DFT results

- La3SiC2O9F3 (space group Amm2): r2SCAN meta-GGA (remark: doubtful: the cell and its end members may not have kept one structure) energy of mixing from LaCO3F and LaSiO3F in the P-62m structure 13.70 meV/atom